Calculated properties

| Formula | Symmetry | System | Method | ³³S nuclear quadrupole coupling constant [MHz] | N↑ − N↓ in the atom's Voronoi cell [electrons] |
|---|---|---|---|---|---|
| monoclinic HfO2 | P21/c, #14 | sulfur–zirconium complex (S_O–Zr_Hf), charge -1, spin 1/2, on the O site with 3 Hf at a mean 2.08 Å, about C1 symmetry, nucleus: S with 3 Hf at 2.37 to 3.06 Å, 1 Zr at 2.40 Å and 2 O at 2.68 to 2.70 Å, part of the defect, 2.4 Å from the atom with the most spin | DD-PBE0 on HSE06 geometries | -7.52 | 0.020 |